r²SCAN run on YHf3Ir2 in Pmc21 finished: number of 4d electrons per yttrium atom in filled states = 2.1, normalized first moment of the occupied Y 4d projected density of states about E_F = -2.23 eV, number of 5d electrons per hafnium atom in filled states = 2.9, normalized first moment of the occupied Hf 5d projected density of states about E_F = -2.42 eV, number of 5d electrons per iridium atom in filled states = 7.9, normalized first moment of the occupied Ir 5d projected density of states about E_F = -3.24 eV
r²SCAN run on Zr2Co2Ir2ZnAl in P-4m2 finished: E_form = -0.66 eV per atom
r2SCAN+rVV10 run on triclinic C10H13NO6 in No. 1 finished: calculated energy gap = 4.62 eV
r2SCAN+SOC run on tetragonal ZrNbMn in No. 107 finished: magnetic anisotropy constant K = 0.74 MJ/m³, magnetocrystalline anisotropy energy = 0.26 meV per magnetic atom, magnetic anisotropy field H_K = 3.7 T, magnetic hardness parameter κ = 1.90, upper bound on (BH)_max = 52 kJ/m³, magnetization due to electron spin = 0.51 T
r²SCAN run on monoclinic HfZrIr2Sb2 in No. 6 finished: single-crystal elastic constant C46 = 0.0 GPa
r²SCAN run on tetragonal BaLa5In4 in No. 123 finished: CIE 1976 lightness = 81, color coordinate a* = -3, colour coordinate b* = 1, C* value in CIELAB color space = 3
r²SCAN run on SrAs2O6 in C2/c finished: V_zz at the Sr nucleus = 4.63 ×10²¹ V/m², (V_xx − V_yy)/V_zz at the Sr site = 0.20, absolute value of eQV_zz/h at the strontium nucleus = 34.1 MHz, max. NQR freq. (Sr) = 5.67 MHz
r²SCAN run on monoclinic Ag2Co2US6 in No. 12 finished: Fermi-level density of states g(E_F) in the presence of SOC = 0.17 per eV per atom
r²SCAN run on CeIr5 in P6/mmm finished: m(Ce) = 0.24 Bohr magnetons
r²SCAN run on K2Zn(SO4)2·6H2O in P21/c finished: hole effective mass along the c axis = 8.0 m₀, b-axis hole mass m_h,b = 26 m₀
r²SCAN run on MgRh3In2 in P-3m1 finished: spectral reflectance R(λ) at 450 nm = 51 %, spectral reflectance R(λ) at 550 nm = 54 %, spectral reflectance R(λ) at 633 nm = 54 %, spectral reflectance R(λ) at 650 nm = 54 %
r2SCAN+rVV10 run on orthorhombic BaLa2Te4 in No. 63 finished: effective mass of electrons = 0.55 m₀
r²SCAN run on La6NiAg2 in P21/c finished: first-neighbor distance r(La–Ni) = 2.71 angstrom, first-neighbor distance r(La–Ag) = 3.14 angstrom
r²SCAN run on monoclinic Ni8PdPt6 in No. 12 finished: abs(m_spin) on Ni (SOC) = 0.90 Bohr magnetons, abs(m_spin) on Pd (SOC) = 0.24 Bohr magnetons, abs(m_spin) on Pt (SOC) = 0.37 Bohr magnetons, net μ_spin (SOC) = 9.02 μB per formula unit
r²SCAN run on PdCuSb4 in P21/c finished: unscreened Drude plasma frequency ħω_p = 4.30 eV, minimum unscreened plasma energy over polarizations = 4.15 eV, lowest plasmon energy = 15.83 eV, localized surface plasmon resonance quality factor −ε_1/ε_2 at 633 nm = 0.23, α_s (opaque sample) = 33 %, luminous transmittance of a 10 nm thick film = 13 %
r²SCAN run on orthorhombic Mg3In4 in No. 65 finished: imaginary part of the interband dielectric function at 3 eV = 6.4, imaginary part of the interband dielectric function at 5 eV = 1.3